First-principles data

According to PBEsol, the orthorhombic Pd4Au3(0 1 0) surface (space group Immm) (film 7.9 angstroms in thickness) has a calculated bandgap of 0.0 eV.

At the HSE06 level, Br_Se (next to 1 Mo and 2 Re) in a sheet of TaMoReSe6 (substituted fraction x = 1/18) (remark: doubtful) shows an ionization potential (IP) of 4.8 eV.

At the r2SCAN level, monoclinic CuAg3In4Te8 (space group Cm) shows a volume of 33 A^3/atom.

According to HSE06, hexagonal LaPt4Ni (space group P6/mmm) has a volume of 18 A^3/atom.

At the r2SCAN level, hexagonal ScPd6Pb2 (space group P-62m) shows an E_f of -0.5 eV per atom.

At the PBEsol level, a neutral Cd vacancy (site 4 of 6) in Cd6HgS6Se (space group R3m) (42-atom cell, from the pure elements) shows a formation energy of 4.0 eV.

According to HSE06, the monoclinic Au4Cu5Zn(0 1 0) surface (space group C2/m) (film 7.7 angstroms in thickness) has a work function φ of 4.6 eV.

At the LDA level, Zn_Al (site 1 of 3) in tetragonal InAl5 (space group P4/mmm) (substituted fraction x = 1/20) (remark: doubtful: the k-mesh, or the interpolation on it, may be too coarse) shows a density of electronic states g(E) within roughly 0.4 eV on either side of the Fermi level of 0.388 states/eV per atom.

At the r2SCAN level, neutral Zn_Cu (14-fold site) in orthorhombic Cu3ZnAl2 (space group Imma) (24-site supercell) shows an average outward relaxation of the first-neighbor shell around the defect of 0.018 angstrom and a largest displacement magnitude among host-lattice atoms of 0.097 angstrom.

At the r2SCAN level, tetragonal Ti2TaGe2 (space group P4/mbm) shows a cell parameter a of 6.799 angstrom, a c lattice constant of 3.464 angstrom, a density of 8.752 g/cm3, a ⟨dNN⟩ of 2.572 angstrom and a minimum interatomic distance of 2.524 angstrom.

At the HSE06 level, the (001) surface of ZrTiO4 (space group P21) (5.1 Å film) shows an ionization potential (IP) of 5.5 eV.

At the WC level, Cd_Tl (site 1 of 4) in monoclinic Tl4SiS4 (space group Cc) (doped with 12.5% cadmium) shows a calculated largest spacing between adjacent energy levels near the Fermi level of 0.771 eV and a calculated gap between the highest occupied and lowest unoccupied levels of 0.000 eV. In the lab, undoped Tl4SiS4 (phase not stated) shows a band gap of 2.2 eV.

At the PBEsol level, hexagonal Ta2CN (space group P-6m2) shows a density of electronic states g(E) within roughly 0.4 eV on either side of the Fermi level of 0.495 states/eV per atom.

According to PBEsol, neutral Ag_K in orthorhombic CsKAgSb (space group Ama2) (32-site supercell) has a calculated largest spacing between adjacent energy levels near the Fermi level of 0.990 eV and a calculated gap between the highest occupied and lowest unoccupied levels of 0.990 eV.

At the r2SCAN level, a (0001) slab of Mg4PdAu2 (roughly 15 angstroms thick, using the ordered phase's crystallographic axes, outermost magnesium atoms replaced by cadmium) shows a density of electronic states g(E) within roughly 0.2 eV on either side of the Fermi level of 0.302 states/eV per atom.

According to PET-OMat-S (machine-learned potential), hexagonal Y2Co3Ge (space group P63/mmc) has an E_f of -0.4 eV per atom.

At the r2SCAN level, tetragonal NbAu2Ag (space group P4/mmm) shows a density of electronic states g(E) within roughly 0.2 eV on either side of the Fermi level of 0.567 states/eV per atom and an average Fermi velocity of 6.027 10⁵ m/s.

According to r2SCAN, triclinic Sc5Ir3 (space group P-1) has a cell parameter a of 5.859 angstrom, a cell length b of 7.438 angstrom and a c lattice constant of 7.854 angstrom.

According to PBEsol, Ag_V in TaV2 Laves phase (space group Fd-3m) (substituted fraction x = 1/16) has a substitution energy E_sub of 0.7 eV.

At the GFN1-xTB (tight binding) level, neutral Va_Si (site 2 of 6) in tetragonal Si5C (space group P-4m2) (48-site supercell) shows a density of electronic states g(E) within roughly 0.4 eV on either side of the Fermi level of 0.187 states/eV per atom.

At the r2SCAN+D3(BJ) level, a freestanding sheet of monoclinic AlB7N4P4 (space group Cm) (2L) (remark: doubtful: the k-mesh, or the interpolation on it, may be too coarse) shows a work function φ of 5.2 eV.

According to HSE06+D3(BJ), triclinic SeS3 (space group P1) has an electron effective mass m* of 0.36 mₑ.

At the r2SCAN level, mcbirneyite (Cu3V2O8) shows a density of electronic states g(E) within roughly 0.4 eV on either side of the Fermi level of 0.034 states/eV per atom, a spin polarisation in the vicinity of the Fermi level of -24.33 % and a maximum local spin moment of 0.687 Bohr magnetons.

At the PBEsol level, orthorhombic SrPdInGa3 (space group Cmcm) shows a transverse sound velocity vt of the polycrystalline aggregate of 2.162 km s⁻¹ and a θD from the mean sound velocity of 262.4 K.